## SnGe11 (space group C222, No. 21), -1.5% equibiaxial strain in (010)
PET-OMat-S (machine-learned potential) results
energy relative to the unstrained cell: 3.532 meV/atom
mean in-plane stress, positive in tension: -1.534 GPa

## IrCo5Ni (space group Cmmm, No. 65), +2% equibiaxial strain in (100)
MACE-MPA-0 (machine-learned potential) results
energy relative to the unstrained cell: 7.987 meV/atom
mean in-plane stress, positive in tension: 5.149 GPa

## rutile-type RuO2, strained +3% in shear between [110] and [001]
GFN1-xTB (tight binding) results
energy relative to the unstrained cell: 2.186 meV/atom
shear stress: 2.193 GPa

## Rh8Au (space group I4/mmm, No. 139), -3% equibiaxial strain in (001)
r²SCAN results
remark: doubtful
energy relative to the unstrained cell: 35.27 meV/atom

## HfFeAl5 (space group P4/mmm, No. 123), -1.2% equibiaxial strain in (110)
PBEsol results
energy relative to the unstrained cell: 3.604 meV/atom
mean in-plane stress, positive in tension: -2.998 GPa

## TiCr2 (space group Fd-3m), +2.4% uniaxial strain along [111]
r²SCAN results
energy relative to the unstrained cell: 5.153 meV/atom
uniaxial stress, positive in tension: 5.405 GPa

## Pt7Ni4 (space group P-1), -2% biaxial strain in the (010) plane
PET-OMat-S (machine-learned potential) results
energy relative to the unstrained cell: 10.83 meV/atom
mean in-plane stress, positive in tension: -6.147 GPa

## α-La2WO6, -1.5% equibiaxial strain in (001)
PBEsol results
energy relative to the unstrained cell: 4.407 meV/atom
mean in-plane stress, positive in tension: -3.199 GPa

## Ga5AlAs4Sb2 (space group P3m1), -2.4% biaxial strain in the (0001) plane
PET-OMat-S (machine-learned potential) results
energy relative to the unstrained cell: 12.16 meV/atom
mean in-plane stress, positive in tension: -3.231 GPa

## InGa6P3As4 (space group R3m), +3% biaxial strain in the (0001) plane, other dimensions held
PET-OMAD-S+D3(BJ) (machine-learned potential) results
energy relative to the unstrained cell: 20.00 meV/atom
mean in-plane stress, positive in tension: 4.643 GPa

## Sr2Ca2AsBiO (space group I4mm), +3% biaxial strain in the (110) plane
PBEsol+D3(BJ) results
energy relative to the unstrained cell: 16.38 meV/atom
mean in-plane stress, positive in tension: 3.306 GPa

## Rh5Cu2 (space group Immm, No. 71), uniaxial ε_[001] = +2.4%, ε_⊥ = 0
r²SCAN results
energy relative to the unstrained cell: 8.703 meV/atom
uniaxial stress, positive in tension: 8.478 GPa

## GaAl5As4Sb2 (space group P3m1, No. 156), strained +3.6% in shear between [0001] and [1-100]
PBEsol results
energy relative to the unstrained cell: 2.722 meV/atom
shear stress: 0.973 GPa

## Pb2SeS (space group P4/mmm), -1.5% biaxial strain in the (001) plane
TPSS results
energy relative to the unstrained cell: 6.037 meV/atom
mean in-plane stress, positive in tension: -2.397 GPa

## CdMgZn3O5 (space group P1, No. 1), -2.4% [010] uniaxial strain
PET-OMAD-S (machine-learned potential) results
energy relative to the unstrained cell: 2.098 meV/atom
uniaxial stress, positive in tension: -2.123 GPa

## CsPrCdSe3 (space group Cmcm, No. 63), -1% equibiaxial strain in (001)
PBEsol results
remark: doubtful
energy relative to the unstrained cell: 1.074 meV/atom

## TaAgCu (space group P4/nmm, No. 129), -0.5% [100] uniaxial strain
PET-OMat-S (machine-learned potential) results
energy relative to the unstrained cell: 0.167 meV/atom
uniaxial stress, positive in tension: -0.669 GPa

## Ba2ZnBi2 (space group Ibam, No. 72), uniaxial ε_[010] = +2.4%, ε_⊥ = 0
r²SCAN results
energy relative to the unstrained cell: 3.783 meV/atom
uniaxial stress, positive in tension: 1.390 GPa

## Sr2Zn3Ga4Si (space group P-4m2, No. 115), -1.6% equibiaxial strain in (001)
PET-MAD-S 1.6 (machine-learned potential) results
energy relative to the unstrained cell: 2.767 meV/atom
mean in-plane stress, positive in tension: -1.440 GPa

## SrMoO3 (space group Imma, No. 74), +1.5% [001] uniaxial strain
r²SCAN results
energy relative to the unstrained cell: 1.682 meV/atom
uniaxial stress, positive in tension: 2.993 GPa

## In2AlAs2Sb (space group P-3m1, No. 164), (0001)-plane biaxial strain: -1.5%, cell clamped out of plane
MACE-MPA-0 (machine-learned potential) results
energy relative to the unstrained cell: 4.542 meV/atom
mean in-plane stress, positive in tension: -2.151 GPa

## Y3ScO6 (space group R3), -1.6% uniaxial strain along [0001]
r²SCAN+D3(BJ)-ATM results
energy relative to the unstrained cell: 1.611 meV/atom
uniaxial stress, positive in tension: -2.349 GPa

## FePSe (space group P2_1/c, No. 14), +0.75% [001] uniaxial strain
SevenNet-0 (machine-learned potential) results
energy relative to the unstrained cell: 0.345 meV/atom
uniaxial stress, positive in tension: 1.024 GPa

## CdHg3Zn3Te7 (space group R3m, No. 160), (0001)-plane biaxial strain: +2.4%, cell clamped out of plane
SevenNet-l3i5 (machine-learned potential) results
energy relative to the unstrained cell: 9.796 meV/atom
mean in-plane stress, positive in tension: 1.845 GPa